DFT results

Q: What does Boltzmann equation in r²SCAN+rVV10 give for BiScSe3 [P21/m]?
A: The share of the lattice thermal conductivity that is tunnelling between modes at 300 K by the Boltzmann equation in r2SCAN is 6.86 %, the ratio of the lattice thermal conductivity in r2SCAN with dispersion forces at 300 K in the best direction to that in the worst is 2.6, the lattice thermal conductivity in r2SCAN with dispersion forces at 300 K in the worst direction is 1.09 W/(m K), the mean width of the phonons, as a share of their frequency, in r2SCAN with dispersion forces at 300 K is 2.6 % and the mean lattice thermal conductivity at 300 K by the Boltzmann equation in r2SCAN is 1.97 W/(m K).

Task: estimate the Boltzmann equation in r²SCAN result for orthorhombic Ba₂Ge [Pnma, #62].
Answer: share of the lattice thermal conductivity that is tunnelling between modes at 300 K by the Boltzmann equation in r2SCAN 15.17 %, ratio of the best direction's lattice thermal conductivity to the worst's at 300 K by the Boltzmann equation in r2SCAN 1.05, lattice thermal conductivity in its worst direction at 300 K by the Boltzmann equation in r2SCAN 0.80 W/(m K), mean width of the phonons, as a share of their frequency, at 300 K by the Boltzmann equation in r2SCAN 3.29 % and mean lattice thermal conductivity in r2SCAN at 300 K 0.82 W/(m K)

Q: What does Boltzmann equation in r²SCAN give for trigonal ordered Ba₀.₅Ca₀.₅SnTeO₆ [P-3, #147]?
A: The share of the lattice thermal conductivity that is tunnelling between modes at 300 K by the Boltzmann equation in r2SCAN is 3.93 %, the ratio of the lattice thermal conductivity in r2SCAN at 300 K in the best direction to that in the worst is 2.7, the lattice thermal conductivity in r2SCAN at 300 K in the worst direction is 2.88 W/(m K), the mean width of the phonons, as a share of their frequency, in r2SCAN at 300 K is 1.0 % and the mean lattice thermal conductivity at 300 K by the Boltzmann equation in r2SCAN is 6.16 W/(m K).

Task: estimate the Boltzmann equation in r²SCAN result for Ca2Al2O5 [Ima2].
Answer: share of the lattice thermal conductivity that is tunnelling between modes at 300 K by the Boltzmann equation in r2SCAN 16.16 %, ratio of the best direction's lattice thermal conductivity to the worst's at 300 K by the Boltzmann equation in r2SCAN 1.34, lattice thermal conductivity in its worst direction at 300 K by the Boltzmann equation in r2SCAN 4.64 W/(m K), mean width of the phonons, as a share of their frequency, in r2SCAN at 300 K 3.7 % and mean lattice thermal conductivity at 300 K by the Boltzmann equation in r2SCAN 5.46 W/(m K)

When GaN (wurtzite, P63mc) is measured, the thermal conductivity is 2 W/(cm K).
Task: estimate the Boltzmann equation in r²SCAN result for 4H-gallium mononitride.
Answer: share of the lattice thermal conductivity that is tunnelling between modes at 300 K by the Boltzmann equation in r2SCAN 0.00 %, ratio of the best direction's lattice thermal conductivity to the worst's at 300 K by the Boltzmann equation in r2SCAN 1.16, lattice thermal conductivity in its worst direction at 300 K by the Boltzmann equation in r2SCAN 158.30 W/(m K), mean width of the phonons, as a share of their frequency, at 300 K by the Boltzmann equation in r2SCAN 0.20 % and mean lattice thermal conductivity in r2SCAN at 300 K 175.2 W/(m K)